| formula | space group | experimental value | theory | result |
|---|---|---|---|---|
| Ba₂LaInO₅ | Cmc2₁ | - | r2SCAN | largest Pockels coefficient 1.12 pm/V; largest n3r 9.21 pm/V; largest n3r over the permittivity along the field 0.44 pm/V |
| MgZn₂S₃ | Imm2 | - | r2SCAN | largest Pockels coefficient 1.47 pm/V; largest n3r 15.6 pm/V; largest n3r over the permittivity along the field 2.01 pm/V |
| ZnGeSe2 | P3m1 | - | r²SCAN and r²SCAN+rVV10 | largest Pockels coefficient 16.9 pm/V; largest n3r 581 pm/V; largest n3r over the permittivity along the field 24.4 pm/V |
| MgS | R3m | - | r2SCAN | largest Pockels coefficient 1.30 pm/V; largest n3r 9.67 pm/V; largest n3r over the permittivity along the field 1.47 pm/V |
| LiBa₄CuO₄(CO₃)₂ | I4̄2m | - | r2SCAN | largest Pockels coefficient 3.84 pm/V; largest n3r 26.1 pm/V; largest n3r over the permittivity along the field 1.31 pm/V |
| KLiN2H4S2O6 | P21 | - | r2SCAN | largest Pockels coefficient 0.99 pm/V; largest n3r 3.34 pm/V; largest n3r over the permittivity along the field 0.70 pm/V |
| zinc-blende GaAs | - | refractive index = 3.37 (at 1600 nm) | r2SCAN | largest Pockels coefficient 2.66 pm/V; largest n3r 106 pm/V; largest n3r over the permittivity along the field 7.77 pm/V; refractive index 3.41 |
| In₇Te₁₀ | R32 | - | r²SCAN and r²SCAN+rVV10 | largest Pockels coefficient 2.45 pm/V; largest n3r 58.5 pm/V; largest n3r over the permittivity along the field 5.23 pm/V |
| PNF₂ | Cmc2₁ | - | r²SCAN and r²SCAN+rVV10 | largest Pockels coefficient 1.75 pm/V; largest n3r 7.12 pm/V; largest n3r over the permittivity along the field 1.45 pm/V |
| Zn₃CrN₄ | Pmn2₁ | - | r2SCAN | largest Pockels coefficient 2.06 pm/V; largest n3r 50.1 pm/V; largest n3r over the permittivity along the field 2.75 pm/V |
| SrCu₂SiS₄ | I4̄2m | - | r2SCAN | largest Pockels coefficient 1.73 pm/V; largest n3r 26.3 pm/V; largest n3r over the permittivity along the field 2.60 pm/V |
| ullmannite-type BiIrSe | - | - | r2SCAN | largest Pockels coefficient 1.17 pm/V; largest n3r 112 pm/V; largest n3r over the permittivity along the field 4.09 pm/V; refractive index 4.574 |